1. Mo2NiCo (space group P4/mmm), on the lattice of Mo2RhCo: WC magnetic moment per atom 0.1 Bohr magnetons per atom
2. Gd2Cu2In (space group P4/mbm): r2SCAN Debye temperature Θ_D from the average sound velocity 245.7 K
3. WCrSi4C6 (space group P3m1), +1.6% equibiaxial strain in (0001): HSE06 computed E_gap 0.0 eV
4. PdCu2Ag (space group P4/mmm): PBEsol DOS near E_F (about ±0.2 eV) 0.289 states/eV per atom, ⟨v_F⟩ 8.246 10⁵ m/s, shear modulus (VRH average) 50.52 GPa, aggregate Young's modulus Y (VRH) 137.3 GPa, stiffness matrix element C11 224.2 GPa, stiffness matrix element C12 115.7 GPa
5. alpha-GeS, +5.4% [010]/[001] shear strain: LDA (remark: doubtful: it relaxed to a cell whose proportions differ from the given one's by over 8%) computed E_gap 0.6 eV [lab value: unstrained GeS (B16, Pnma): band gap = 1.77 eV]
6. BeCdSeTe (space group P3m1): PET-OMat-S (machine-learned potential) atomic volume 26 A^3/atom
7. Sr3PbS4 (space group P4/mmm): r2SCAN hole eff. mass (directional harmonic avg.) 0.257 m0, shear modulus (VRH average) 33.24 GPa, aggregate Young's modulus Y (VRH) 82.69 GPa, stiffness matrix element C11 97.46 GPa, stiffness matrix element C12 45.28 GPa
8. CuNiAl12 (space group R-3), -1.5% uniaxial strain along [11-20]: LDA DOS near E_F (about ±0.4 eV) 0.394 states/eV per atom
9. La2RhPdB2N2 (space group P-4m2): HSE12 stiffness matrix element C33 307.7 GPa, stiffness matrix element C44 73.81 GPa, Poisson's ratio from the Hill-averaged bulk and shear moduli 0.292, polycrystalline longitudinal sound velocity 5.859 km s⁻¹, polycrystalline transverse sound velocity 3.176 km s⁻¹, Debye temperature Θ_D from the average sound velocity 437.5 K
10. WFe2Ni (space group P4/mmm): HSE06 (remark: doubtful) computed E_gap 0.0 eV
11. Ta4B3P (space group R-3m), on the lattice of Ta4C3P: HSE06 computed E_gap 0.0 eV
12. Sc8AlInBi2N4 (space group Imm2), +3% biaxial strain parallel to (001), zero out-of-plane strain: HSE06 computed E_gap 0.0 eV